Calculated properties

Compound & Space group & Method & Result \\
\hline
Y6Ge2PTe3 & C2/m & r2SCAN+rVV10 & interband ε2 (3 eV) 8.4; interband ε2 (5 eV) 10 \\
Ac3O8PuRb3 & #166 & r2SCAN+U & volume 22 Å³/atom \\